First-principles data

| compound | case | functional | remark | O-Zn bond distance [Å] | oxygen–tungsten bond distance to the adsorbate [Å] |
|---|---|---|---|---|---|
| fluorinated wurtzite ZnO(10-10) (F coverage 11.9 nm⁻²) | surface O atom (bonded to Zn, and to W of the adsorbate; 0.2 Å above the adsorbate-free surface's top heavy atom) beside reacted WF6 (split into F5W (on O and Zn) and F (on Zn)), adsorbed at a surface density of 0.75 × 10¹⁴ per cm² | r²SCAN+rVV10 | the surface is metastable, as it has a lower form; other products may be lower | 1.97 | 1.73 |